Calculated properties

compound & case & functional & remark & result \\
\hline
Rh_5/α-cristobalite SiO$_2$(101), F coverage 4.9 per nm² & lowest-energy flat-lying configuration & r2SCAN+rVV10 & - & min. d(Rh–Rh), intracluster 2.33 angstrom; shortest distance to a surface F atom 2.29 angstrom; total Bader charge of the cluster 0.42 e; net Hirshfeld spin moment of the cluster 5.0 μ_B; cluster/support interaction energy with the isolated cluster kept at its adsorbed geometry (positive for attraction) 1.30 eV \\
a 6-atom Rh cluster on bare β-Si3N4(0001) & lowest heaped or upright form & r2SCAN+rVV10 & the surface is metastable, as it has a lower form & min. d(Rh–Rh), intracluster 2.44 angstrom; shortest distance to a surface N atom 1.98 angstrom; total Bader charge of the cluster -0.19 e; net Hirshfeld spin moment of the cluster 1.8 μ_B; cluster/support interaction energy with the isolated cluster kept at its adsorbed geometry (positive for attraction) 19.23 eV \\
a 4-atom Rh cluster on bare cubic TaN(100), distorted & lowest heaped or upright form & GGA-PBEsol & a soft, vacancy-free slab, unlike the real crystal & min. d(Rh–Rh), intracluster 2.47 angstrom; shortest distance to a surface N atom 1.96 angstrom; total Bader charge of the cluster -1.25 e; net Hirshfeld spin moment of the cluster 0.0 μ_B; cluster/support interaction energy with the isolated cluster kept at its adsorbed geometry (positive for attraction) 11.09 eV \\
MgO(100)-supported Rh_5 cluster (bare support) & energetically preferred 3D or upright adsorption geometry & r2SCAN+rVV10 & - & min. d(Rh–Rh), intracluster 2.40 angstrom; shortest distance to a surface O atom 2.23 angstrom; total Bader charge of the cluster -0.55 e; net Hirshfeld spin moment of the cluster 4.5 μ_B; cluster/support interaction energy with the isolated cluster kept at its adsorbed geometry (positive for attraction) 4.20 eV \\
a 5-atom Rh cluster on Ru(0001), with a quarter layer of O in hcp hollows (2×2) & lowest flat-lying form & r2SCAN+rVV10 & the slab's magnetism may be an artefact & min. d(Rh–Rh), intracluster 2.48 angstrom; shortest distance to a surface O atom 2.06 angstrom; total Bader charge of the cluster 0.21 e; net Hirshfeld spin moment of the cluster 0.0 μ_B; cluster/support interaction energy with the isolated cluster kept at its adsorbed geometry (positive for attraction) 12.36 eV \\
supported Rh_6 cluster on bare β-phase Mo$_2$N(001) & lowest-energy flat-lying configuration & GGA-PBEsol & the flat form isn't level & min. d(Rh–Rh), intracluster 2.58 angstrom; shortest distance to a surface N atom 1.92 angstrom; total Bader charge of the cluster -2.39 e; net Hirshfeld spin moment of the cluster 0.0 μ_B; cluster/support interaction energy with the isolated cluster kept at its adsorbed geometry (positive for attraction) 23.09 eV \\
a 3-atom Rh cluster on bare monoclinic HfO2(-111) & lowest heaped or upright form & r2SCAN+rVV10 & - & min. d(Rh–Rh), intracluster 2.39 angstrom; shortest distance to a surface O atom 2.09 angstrom; total Bader charge of the cluster 0.02 e; net Hirshfeld spin moment of the cluster 2.8 μ_B; cluster/support interaction energy with the isolated cluster kept at its adsorbed geometry (positive for attraction) 4.61 eV \\
rhodium cluster containing 4 atoms, supported on copper(111) & lowest-energy flat-lying configuration & r2SCAN+rVV10 & - & min. d(Rh–Rh), intracluster 2.45 angstrom; shortest distance to a surface Cu atom 2.48 angstrom; total Bader charge of the cluster -0.39 e; net Hirshfeld spin moment of the cluster 4.8 μ_B; cluster/support interaction energy with the isolated cluster kept at its adsorbed geometry (positive for attraction) 9.13 eV \\